HSE06 on r2SCAN geometries run on InGaZnO4 in the amorphous state, O atom (bonded to 3 Ga; 3.19 Å from the defect) at an O vacancy (charge 0; the missing O was bonded to 2 In and 1 Zn; nearest metals Zn at 1.7 Å, In at 1.8 Å, In at 2.2 Å, Zn at 2.7 Å and Zn at 3.1 Å) (remark: such values missed their lab check; a learned potential made the glass) finished: ¹⁷O quadrupole coupling C_Q (eQV_zz/h) = 3.96 MHz